Simulation summary

r2SCAN+rVV10 predicts that metavanadic acid in P2_12_12_1, no. 19 has a binding energy of chains of 425 meV/Å and a binding energy of chains without the dispersion term of 301 meV/Å.
r2SCAN+rVV10 predicts that α-palladium(II) chloride has a binding energy of chains of 134 meV/Å.
r2SCAN+rVV10 gives Cl4O3Ta2 in C2/m, no. 12 a binding energy of chains of 203 meV/Å.
r2SCAN+rVV10 predicts that InS3Sb in Pnma, no. 62 has a binding energy of chains of 490 meV/Å and a binding energy of chains without the dispersion term of 272 meV/Å.